Formula, Space group, Case, Functional, Remark, Result
gaseous TiCl2(OMe)2, -, name: dichlorodimethoxotitanium, ωB97M-V//ωB97X-D3(BJ), -, Cl 3p AO contribution to the ionized MO (vertical ionization) 50 %; O 2p AO contribution to the ionized MO (vertical ionization) 38 %; H 1s AO contribution to the ionized MO (vertical ionization) 7 %; rms radius of the hole orbital for vertical ionization 2.3 Å
a-Ta2O5 slab with 4.7 surface OH per nm², -, "reaction C4H9S* + H2 → BuSH + H* at a full inhibitor layer of butanethiol (bound by BuSH + OH* → C4H9S* + H2O; 3.1 per nm²), 1.27 nm² cell", optB88-vdW//r2SCAN+rVV10, r2SCAN+rVV10 missed its lab check on layers' densities and losses; one patch of a glass that a learned potential made; the slab has a lower form, "surface reaction barrier starting from the adsorbed state 1.28 eV; transition-state energy referenced to the reactants at infinite separation 1.20 eV; reaction energy with the products still adsorbed, referenced to the separated reactants 0.77 eV; energy of the separated products relative to the separated reactants 1.72 eV; reaction energy for desorption of the gaseous product 0.95 eV"
[Cu(C7H5O2)(H2O)] species in an aqueous medium, -, "linear, singlet, ligand bound by 1 carboxyl O; ligand, in any protonation state: benzoate", B3LYP-D4/C-PCM with 12 explicit outer waters, -, mean coordination bond length ⟨Cu–O(carboxyl)⟩ 1.878 Å; average copper–water bond length 1.893 Å; number of H-bonds donated by the solute to the outer waters 2; number of hydrogen bonds accepted from outer-sphere water molecules 4
gaseous MoCl4(NCMe)2, -, name: bis(acetonitrile)tetrachloromolybdenum, r2SCAN-D4//ωB97X-D3(BJ), "the singlet is spin-contaminated, so the true gap is probably about twice this", singlet energy relative to the triplet (without ZPE) 0.32 eV
layer of surface-bound NO on (010)-oriented NiSi with nickel–silicon termination (unit cell with b < a < c), -, 1.16 nm² cell, harmonic free energies on r2SCAN+rVV10//rev-vdW-DF2, "not checked against measurements; rough, and ignores reactions", coverage in equilibrium with 10 Pa of NO at 300 °C 5.2 per nm²; coverage in equilibrium with 10 Pa of NO at 400 °C 4.3 per nm²
"bare Cu(111) versus hydroxylated monoclinic ZrO2(-111), with 4.5 bridging OH per nm²", -, "initial uptake of HfCl4 after the inhibitor trimethoxy(propyl)silane (100 Pa; a layer with a one-molecule gap in each cell wherever it stays), precursor at 10 Pa", transition-state theory on rev-vdW-DF2//r2SCAN+rVV10 (no better than guessing on published processes), "this method missed its lab check on sticking probabilities; first steps on ideal surfaces, not a film's selectivity; the limits are for a further step that takes 1 s or no time; this approach missed its lab check on selectivity; uptake on ZrO2 is rough", lower bound on the orders of magnitude by which uptake is faster on Cu(111) than on ZrO2 at 150 °C -8.8; lower bound on the orders of magnitude by which uptake is faster on Cu(111) than on ZrO2 at 250 °C -10.2; lower bound on the orders of magnitude by which uptake is faster on Cu(111) than on ZrO2 at 350 °C -11.1; upper limit of log10(R_Cu(111)/R_ZrO2) for uptake at 150 °C 0.0; upper limit of log10(R_Cu(111)/R_ZrO2) for uptake at 250 °C 0.0; upper limit of log10(R_Cu(111)/R_ZrO2) for uptake at 350 °C -0.1
breakup of adsorbed SiOC(CF3)(CHC(CF3)(O)) into surface-bound hfac and one Si adatom on the iridium (111) surface, -, hfac: hexafluoroacetylacetonate, harmonic transition-state theory on r2SCAN+rVV10//rev-vdW-DF2, the same calculation in rev-vdW-DF2 missed its lab check on barriers, "decadic logarithm of the forward rate coefficient in s⁻¹ at 200 °C 3.4; decadic logarithm of the forward rate coefficient in s⁻¹ at 300 °C 5.1; decadic logarithm of the forward rate coefficient in s⁻¹ at 400 °C 6.4; lg(k_rev/s⁻¹) at 300 °C, site-normalised, unit coverages 8.1"
"methyl-terminated amorphous SiO2 with residual OH (2.8 Si-CH3 and 1.4 OH per nm²), a model of SiOCH", -, "reaction O-H* + Hf(NMe2)4 → O-Hf(NMe2)3* + HNMe2 (Hf(NMe2)4 = tetrakis(dimethylamido)hafnium) at a full inhibitor layer of (dimethylamino)trimethylsilane (bound by SiMe3(NMe2) + H* → SiC3H9* + C2H7N; 0.7 per nm²), 1.45 nm² cell, gas at 10 Pa", transition-state theory on optB88-vdW//r2SCAN+rVV10, not checked against measurements; one patch of a glass that a learned potential made; the slab may have a lower form; with estimated vibrations, "Arrhenius activation energy of the gaseous product's desorption step, 250 °C 0.53 eV; lg(k_des/s⁻¹) for gaseous product desorption, T = 250 °C 12.6"
I_ad on the Co/Si-terminated (100) facet of CoSi, -, -, optB88-vdW//rev-vdW-DF2, the same calculation in rev-vdW-DF2 missed its lab check on binding energies, "harmonic-oscillator adsorption free energy at 10 Pa, 200 °C -1.71 eV; harmonic-oscillator adsorption free energy at 10 Pa, 300 °C -1.50 eV; harmonic-oscillator adsorption free energy at 10 Pa, 400 °C -1.30 eV"
gas-phase reaction e + CH2FCHF2 → CH2FCF2 + H⁺ + 2e, -, "parent molecule: 1,1,2-trifluoroethane", r2SCAN-D4//ωB97X-D3(BJ), -, thermodynamic threshold energy at 0 K 17.64 eV
polar orthorhombic HfO2, Pca2_1, point defect Ni_i, HSE, a lower state may be missing; a charge may not be stable; the carriers may be the host's own; this method missed its lab check, most positive stable charge 4 e
C2H4 adsorbed on bare Ta(110), -, "coverage 0.81 per nm², reacted: split into C2H2 (on Ta) and 2 × H (on Ta), 2 C-H bonds opened", vdW-DF2, the same calculation in r2SCAN+rVV10 missed its lab check; other products may be lower, "reaction energy for chemisorption from the gas, with reaction at the surface (negative = exothermic) -3.16 eV"
H_O in Mo(110)/m-HfO2(010)/Mo(110) (O excess of 5.6 nm⁻²), -, "1.8 Å from the electrode's outer plane at interface 1, at a site bonded to 2 Hf + 1 Mo, 9.4×10¹³ per cm²", r²SCAN, one site in one model; only its sign was checked against measurements, Δφ_bn (positive if EWF rises) -0.09 eV
amorphous phase of In-Ga-Zn-O with 10:1:1 cation stoichiometry, -, "O atom (bonded to 3 In at 2.04 to 2.17 Å), defect-free, quenched sample 4", r²SCAN, such values missed their lab check; a learned potential made the glass, ¹⁷O quadrupolar coupling constant C_Q 5.01 MHz; electric field gradient asymmetry parameter 0.34
gas-phase abstraction Ru(CH3)Cp(CO)2 + H → Ru(CH2)Cp(CO)2 + H2, -, -, r2SCAN-D4//ωB97X-D3(BJ), the same calculation in ωB97M-V missed its lab check on activation energies, activation enthalpy at 298 K relative to the separated reactants on the doublet surface -3.2 kJ/mol
polar orthorhombic ZrO2 with Si substituting for 3.12% of the cations, -, "stress-free, one quasi-random Zr31SiO64 cell", r²SCAN, not checked against measurements, ⟨ε_∞⟩ 4.98
gas-phase reaction Ir(iPr-amd)(C2H4)2 + NH3 → Ir(NH2)(C2H4)2 + HiPr-amd, -, "iPr-amd: N,N'-diisopropylacetamidinato", PBE0-D3(BJ), -, absolute wavenumber of the transition state's imaginary normal mode 1133 cm⁻¹; breaking N-H bond length in the transition state 1.262 Å; breaking Ir-N bond length in the transition state 3.107 Å; TS N-H bond distance (bond being made) 1.304 Å; TS Ir-N bond distance (bond being made) 2.063 Å
transition state of the gas-phase reaction Hf(N(CH3)2)3Cp + HOSiH2OSiH2OH → Hf(OSiH2OSiH2OH)(N(CH3)2)3 + CpH, -, singlet path; second reactant: a molecular model of a pair of neighbouring silanols; surface modeled: silica, ωB97X-D3(BJ), "another of the model's groups binds in the highest saddle, which may lie too low", magnitude of the imaginary vibrational frequency 1256 cm⁻¹; hafnium–oxygen interatomic distance for the additional bond joining the reactants 2.41 Å; Mayer bond index of the additional Hf–O bond joining the two reactants 0.30; total Hirshfeld charge of the reactant 1 fragment -0.08 e
amorphous Al2O3 with 7.2 OH per nm², -, "reaction Mo(MeCp)(CO)2(NO) → Mo(MeCp)(CO)(NO)* + CO (Mo(MeCp)(CO)2(NO) = dicarbonyl(methylcyclopentadienyl)(nitrosyl)molybdenum) at a full inhibitor layer of acetic acid (bound by AcOH + OH* → C2H3O2* + H2O; 5.4 per nm²), less one molecule per cell,, 1.11 nm² cell", r2SCAN+rVV10, one patch of a glass that a learned potential made; the reference layer relaxed to a lower form; the slab has a lower form, Mo–O distance between the reacting atoms in the transition state 2.46 Å; Mo–C distance between the reacting atoms in the transition state 2.50 Å
the gas-phase dissociation RuCl2(CO)⁺ → RuCl(CO) + Cl⁺, -, -, ωB97M-V//ωB97X-D3(BJ), not checked against measurements; a ground state's spin is unsure, dissociation energy at 0 K 7.12 eV
"indium gallium oxide (amorphous, 1 In per 5 Ga)", -, "O atom (bonded to 4 Ga; to 3 Ga without the defect; 3.50 Å from the defect) at an O vacancy holding one H (charge -1; as H on metal; the missing O was bonded to 3 Ga; nearest metals Ga at 1.6 Å, In at 1.8 Å, Ga at 2.1 Å, Ga at 3.1 Å and Ga at 3.4 Å)", r²SCAN, "not checked against measurements; a learned potential made the glass; metals trap two of the electrons, and in HSE06 such forms are almost never as stable as charge +1; without the cell's charged background, about 0.2 eV higher per unit of positive charge; with the core hole its sign may differ", "O 1s binding energy shift without final-state effects, relative to the O average in the defect-free film 0.35 eV; initial-state O 1s core-level binding energy shift relative to the same atom in the defect-free structure 0.01 eV"
bare (0001) face of ruthenium, -, "reaction HfCp(NMe2)3 → Hf(C5H5)(NMe2)2* + NMe2* (HfCp(NMe2)3 = (cyclopentadienyl)tris(dimethylamido)hafnium) at a full inhibitor layer of pivalic acid (bound by tBuCOOH → C5H9O2* + ½ H2; 3.8 per nm²), 1.57 nm² cell, gas at 10 Pa", transition-state theory on rev-vdW-DF2//r2SCAN+rVV10, "not checked against measurements; from a constrained structure, not a true saddle; the final products' energy is unknown; the inhibitors move aside, over an unknown barrier; with estimated vibrations", "log10 of the net rate per site in s⁻¹ at 150 °C, for this reaction in the absence of competing ones -63.0; log10 of the net rate per site in s⁻¹ at 250 °C, for this reaction in the absence of competing ones -52.3; log10 of the net rate per site in s⁻¹ at 350 °C, for this reaction in the absence of competing ones -45.0"
AlRu, Pm-3m, "vacancy-mediated migration of Pt, on Al's site, paired with a vacancy of Al", r²SCAN, "not checked against measurements; a lower, disordered structure isn't counted; a structure wasn't relaxed in its final electronic state; an upper bound; activation energies built on it missed their lab check", "activation energy for migration in three dimensions 3.48 eV; highest transition-state energy among the impurity hops, referenced to the ground-state impurity–vacancy complex 1.53 eV"
one N atom replacing one O atom in amorphous In-Ga-Zn oxide (In:Ga:Zn atomic ratio 2:2:1), -, "charge -1, as a nitride ion, with N bonded to Ga at 1.93 Å, Zn at 1.98 Å, In at 2.16 Å, In at 2.20 Å", r²SCAN, a learned potential made the glass, largest harmonic vibrational wavenumber with only the defect atoms free to move 624 cm⁻¹; QTAIM charge of that N atom -1.55 e
gaseous GeH3(NEtMe), -, name: (ethylmethylamino)germane, B2GP-PLYP-D3(BJ)//ωB97X-D3(BJ), not checked against measurements, ionisation energy (vertical) 8.24 eV; adiabatic ionization potential 7.59 eV
near-surface diffusion of B away from the bulk in Al/Sc-terminated Al3Sc(111), -, "1.1 B atoms/nm², from its most stable site 2.15 to 4.3 Å deep to that up to 2.15 Å deep", r2SCAN+rVV10 on rescaled rev-vdW-DF2 geometries, not checked against measurements; a host atom moved far off its site, "energy barrier for the entire pathway, neglecting zero-point vibrational energy 1.59 eV"
SiH2F_ads → SiH2_ads + F_ads on silicon-terminated TaSi2(10-12), -, -, optB88-vdW//rev-vdW-DF2, not checked against measurements, energy of reaction with all species adsorbed separately 0.03 eV
"indium zinc oxide (amorphous, 2 In per 1 Zn)", -, "O atom (bonded to 3 In and 1 Zn; 3.05 Å from the defect) at an O vacancy (charge 0; the missing O was bonded to 3 In; nearest metals In at 1.6 Å, In at 2.0 Å, In at 2.3 Å, In at 3.6 Å and In at 3.6 Å)", HSE06 on r2SCAN geometries, such values missed their lab check; a learned potential made the glass; it may ionize in a larger cell, ¹⁷O quadrupolar coupling constant C_Q -3.04 MHz
"(OH + H)/Si(100)-(2×1) (1 OH and 1 H per dimer, all OH on the same side of the row)", -, "reaction O-H* + MoO2Cl2 → O-MoO2Cl* + HCl, 1.18 nm² cell", rev-vdW-DF2//r2SCAN+rVV10, not checked against measurements, "reaction energy with the products still adsorbed, referenced to the separated reactants -0.25 eV; energy of the separated products relative to the separated reactants -0.16 eV; reaction energy for desorption of the gaseous product 0.09 eV"
gaseous PH(NH2), -, name: amidohydridophosphorus, r2SCAN-D4//ωB97X-D3(BJ), not checked against measurements; a structure keeps a stray imaginary mode, ionisation energy (vertical) 7.62 eV; adiabatic ionization potential 7.56 eV; EA_ad 0.42 eV
one Na atom on defect-free freestanding single-layer 1H-MoS2, -, "where it lands, in a periodic sheet of 81 atoms", r2SCAN+rVV10, the spin state depends on the k-mesh, "highest occupied level relative to vacuum on the atom side -3.65 eV; LUMO level, with the atom-side vacuum level as zero -3.57 eV"
Si2N2O, Cmc21, "Cl migration by the interstitial mechanism, path: the lowest for long-range travel along one line, charge -1", r²SCAN, not checked against measurements, "minimum eigenvalue of ΔP_ij = P_ij(saddle) − ⟨P_ij(ground state)⟩, averaged over orientations, P being the elastic dipole tensor (positive for expansion) -5.2 eV; middle eigenvalue of ΔP = P_saddle − ⟨P_ground state⟩, with ⟨ ⟩ the average over orientations (positive for lattice expansion) 3.4 eV; largest principal value of the saddle-point elastic dipole tensor relative to the orientationally averaged ground-state dipole tensor (positive for lattice expansion) 6.1 eV"